{"formula": "BaGa2As2", "sg": "P2/m", "case": "temperature: 600, doping: 19", "xc": "scattering in proportion to the density of states in r2SCAN with spin-orbit coupling", "thermoelectric power for 10¹⁹ electrons/cm³ at 600 K in the DOS scattering model [μV K⁻¹]": -129, "Seebeck coefficient α at nh = 10¹⁹ cm⁻³ and T = 600 K with relaxation time τ ∝ 1/DOS [μV K⁻¹]": 150}
{"formula": "Ga2SiTe", "sg": "I-42d", "case": "temperature: 600, bands: hse06, doping: 19", "xc": "Boltzmann transport with scattering in proportion to the density of states (r2SCAN's bands fitted to HSE06's, with spin-orbit coupling)", "thermoelectric power for 10¹⁹ electrons/cm³ at 600 K in the DOS scattering model [μV K⁻¹]": -357, "Seebeck coefficient α at nh = 10¹⁹ cm⁻³ and T = 600 K with relaxation time τ ∝ 1/DOS [μV K⁻¹]": 222}
{"formula": "tetragonal BeCu2SiTe4", "sg": "No. 121", "case": "temperature: 600, bands: hse06, doping: 19", "xc": "Boltzmann transport with scattering in proportion to the density of states (r2SCAN's bands fitted to HSE06's, with spin-orbit coupling)", "thermoelectric power for 10¹⁹ electrons/cm³ at 600 K in the DOS scattering model [μV K⁻¹]": -228, "Seebeck coefficient α at nh = 10¹⁹ cm⁻³ and T = 600 K with relaxation time τ ∝ 1/DOS [μV K⁻¹]": 187}
{"formula": "monoclinic Cu2HgS2Se2Si", "sg": "No. 5", "case": "temperature: 600, bands: hse06, doping: 19", "xc": "Boltzmann transport with scattering in proportion to the density of states (r2SCAN's bands fitted to HSE06's, with spin-orbit coupling)", "thermoelectric power for 10¹⁹ electrons/cm³ at 600 K in the DOS scattering model [μV K⁻¹]": -120, "Seebeck coefficient α at nh = 10¹⁹ cm⁻³ and T = 600 K with relaxation time τ ∝ 1/DOS [μV K⁻¹]": 294}
{"formula": "orthorhombic K2Ni3Se4", "sg": "No. 70", "case": "temperature: 600, doping: 19", "xc": "scattering in proportion to the density of states in r2SCAN with spin-orbit coupling", "thermoelectric power for 10¹⁹ electrons/cm³ at 600 K in the DOS scattering model [μV K⁻¹]": -470, "Seebeck coefficient α at nh = 10¹⁹ cm⁻³ and T = 600 K with relaxation time τ ∝ 1/DOS [μV K⁻¹]": 473}
{"formula": "trigonal Pb2SSb2Te4", "sg": "No. 164", "case": "temperature: 600, bands: hse06, doping: 19", "xc": "Boltzmann transport with scattering in proportion to the density of states (r2SCAN's bands fitted to HSE06's, without spin-orbit coupling)", "thermoelectric power for 10¹⁹ electrons/cm³ at 600 K in the DOS scattering model [μV K⁻¹]": -145, "Seebeck coefficient α at nh = 10¹⁹ cm⁻³ and T = 600 K with relaxation time τ ∝ 1/DOS [μV K⁻¹]": 155}
{"formula": "2H-tin disulfide", "sg": "No. 164", "case": "temperature: 600, bands: hse06, doping: 19", "xc": "Boltzmann transport with scattering in proportion to the density of states (r2SCAN's bands fitted to HSE06's, with spin-orbit coupling)", "thermoelectric power for 10¹⁹ electrons/cm³ at 600 K in the DOS scattering model [μV K⁻¹]": -383, "Seebeck coefficient α at nh = 10¹⁹ cm⁻³ and T = 600 K with relaxation time τ ∝ 1/DOS [μV K⁻¹]": 443}